Compound, Symmetry, System, Method, Remark, Result
Ti3Sb, Pm-3m, "(111) surface, 4.7 Å film", rMS-RPBEl, -, work function Φ 3.97 eV
IrCo6Pt, P-6m2, "neutral V_Co center (site 1 of 2), 24-site supercell", HSE06 hybrid DFT, "doubtful: the cells may be in different spin or electronic states, so their differences needn't come from the stated change", net spin magnetization integrated over the cell 38.7 μ_B
Ta2Nb5, I4/mmm, "neutral V_Nb center (site 1 of 3), 35-site supercell", DFT (PBEsol), -, N(E) within ~0.4 eV of E_F 1.338 states/eV per atom
Ga2AlN2As, Pm, "neutral As_i center, 24-site supercell", HSE06 hybrid DFT, -, N(E) within ~0.4 eV of E_F 0.093 states/eV per atom